First-principles data

We ran HSE06 on Ti–V_O–Sc complex (threefold O site) in HfO₂ at Δμ(O) = −2.6 eV and found that its lattice relaxation energy for the first electron is 1.04 eV, its vertical excitation energy of the first trapped electron to the conduction band edge is 3.37 eV and its binding energy E_bind is 1.45 eV.